First-principles data

(101) surface of α-cristobalite SiO2 with a single-silanol density of 4.9 nm⁻², C atom (in C8H19HfN2O2; bonded to 2 H, N and C; one of 2 alike) of the adsorbed product of the step O-Hf(NEtMe)3* + AcOH → O-Hf(NEtMe)2(OAc)* + HNEtMe (earlier: Hf(NEtMe)4 binds at O-H and loses NEtMe as HNEtMe), coverage 0.61 × 10¹⁴ cm⁻² by r2SCAN ΔSCF on r2SCAN+rVV10 geometries (remark: its lab check passed, but had no case like this; the product may have lower forms) → C 1s BE (vs. E_vac of the adsorbate-free surface, one-point calibration to experiment) 290.56 eV
bare Cu2O(111) surface, C atom (in CH3; bonded to 3 H, and to O of the surface) of reacted GaMe3 (split into C2H6Ga (on O) and CH3O (with O from the slab, with no bond to the surface)), coverage 0.81 × 10¹⁴ cm⁻² by HSE06 ΔSCF on r2SCAN+rVV10 geometries (remark: its lab check passed, but had no case like this; another termination may be more stable; the surface is metastable, as it has a lower form; includes a rearrangement of the slab; other products may be lower; less sure, as electrons probably drifted into a level that the hole pulls down) → C 1s BE (vs. E_vac of the adsorbate-free surface, one-point calibration to experiment) 291.15 eV
adsorbate-free Mo(110), C atom (in CH3; bonded to 3 H, and to 3 Mo of the surface) of reacted ZnMe2 (split into CH3Zn (on Mo) and CH3 (on Mo)), coverage 0.89 × 10¹⁴ cm⁻² by RPBE ΔSCF on r2SCAN+rVV10 geometries (remark: its lab check passed, but had no case like this; other products may be lower) → C 1s binding energy (referenced to the Fermi level, calibrated to one measured line) 284.24 eV
bare AlN(10-10) surface, C atom (in C12H10Co2O6; bonded to O and Co, and to N of the surface; one of 2 alike) of reacted dicobalt hexacarbonyl tert-butylacetylene (rearranged), coverage 0.59 × 10¹⁴ cm⁻² by HSE06 ΔSCF on r2SCAN+rVV10 geometries (remark: its lab check passed, but had no case like this; other products may be lower; less sure, as electrons probably drifted into a level that the hole pulls down) → C 1s BE (vs. E_vac of the adsorbate-free surface, one-point calibration to experiment) 292.42 eV
adsorbate-free W(110), C atom (in C5H5; bonded to H and 2 C, and to 2 W of the surface) of the adsorbed product of the step CoCp2 → Co(C5H5)* + C5H5*, coverage 0.88 × 10¹⁴ cm⁻² by RPBE ΔSCF on r2SCAN+rVV10 geometries (remark: its lab check passed, but had no case like this; the product may have lower forms) → C 1s binding energy (referenced to the Fermi level, calibrated to one measured line) 284.30 eV
GaN(0001) with 75% NH2 and 25% NH3 on the top-layer Ga sites, C atom (in C5HF6O2, which has no bond to the surface; bonded to 3 F and C; one of 2 alike) of reacted hexafluoroacetylacetone (enol) (split into C5HF6O2 (with no bond to the surface) and H (on N)), coverage 0.95 × 10¹⁴ cm⁻² by HSE06 ΔSCF on r2SCAN+rVV10 geometries (remark: its lab check passed, but had no case like this; the slab has an unscreened polarization field; the slab's own field lowers the top's lines by roughly 0.2 eV against the substrate's; other products may be lower) → C 1s BE (vs. E_vac of the adsorbate-free surface, one-point calibration to experiment) 296.32 eV
non-crystalline HfO2 carrying 6.7 fluorine atoms per nm² of surface, C atom (bonded to H and 2 C) of intact adsorbed acetylacetone (enol), coverage 0.84 × 10¹⁴ cm⁻² by PBEsol ΔSCF on r2SCAN+rVV10 geometries (remark: its lab check passed, but had no case like this; one small patch, and a learned potential made the glass; the surface is metastable, as it has a lower form) → C 1s BE (vs. E_vac of the adsorbate-free surface, one-point calibration to experiment) 290.98 eV
fluorinated wurtzite ZnO(10-10) with 11.9 F per nm², C atom (bonded to 3 H and N; one of 2 alike) of intact adsorbed SiMe3(NMe2), coverage 0.75 × 10¹⁴ cm⁻² by r2SCAN ΔSCF on r2SCAN+rVV10 geometries (remark: its lab check passed, but had no case like this; the surface is metastable, as it has a lower form; a bond of the surface opens) → C 1s BE (vs. E_vac of the adsorbate-free surface, one-point calibration to experiment) 292.23 eV